Computed values

Formula & System & Method & Remark & Result \\
\hline
adsorbate-free anatase TiO$_2$(101) & ordered monolayer of the thiol C12H10S (R-SH → RS* + H*, R = biphenyl-4-yl, H* on a surface anion), grafting density 5.17 molecules/nm², 2 per simulation cell & r²SCAN+rVV10 on rev-vdW-DF2 geometries & this kind of calculation missed its lab check; such changes were mostly too negative & coating-induced vacuum level shift without band bending -0.92 eV \\
clean copper (111) surface & ordered monolayer of the carboxylic acid C13H10O2 (R-COOH → RCOO* + ½ H2, R = biphenyl-4-yl), grafting density 4.55 molecules/nm², 2 per simulation cell & BEEF-vdW on rev-vdW-DF2 geometries & this kind of calculation missed its lab check; such changes were mostly too negative & work function change upon coating -1.24 eV \\
clean Cu$_2$O(111) & ordered monolayer of the carboxylic acid C13H23F3O2 (R-COOH → RCOO* + H*, R = 12,12,12-trifluorododecyl, H* on a surface anion), grafting density 3.23 molecules/nm², 1 per simulation cell & r²SCAN+rVV10 on rev-vdW-DF2 geometries & this kind of calculation missed its lab check; such changes were mostly too negative; a non-stoichiometric surface may be more stable; protons moved, so the layer isn't quite the equation's product; includes a rearrangement of the surface & coating-induced vacuum level shift without band bending -0.57 eV \\
(101) surface of α-cristobalite SiO$_2$ with a single-silanol density of 4.9 nm⁻² & ordered monolayer of the silanetriol C12H12O3Si (O-H* + R-Si(OH)3 → O-Si(OH)2R* + H2O, R = biphenyl-4-yl), grafting density 2.45 molecules/nm², 1 per simulation cell & rev-vdW-DF2 & this kind of calculation missed its lab check; such changes were mostly too negative; the silanes aren't cross-linked & coating-induced vacuum level shift without band bending -1.84 eV \\